| Crystal | Symmetry | Method | Heat of formation [eV atom⁻¹] |
|---|---|---|---|
| LiTa2WAu2 | C2/m | DFT (r2SCAN) | -0.16 |
| SiP2 | R-3m | r²SCAN+rVV10 | -0.01 |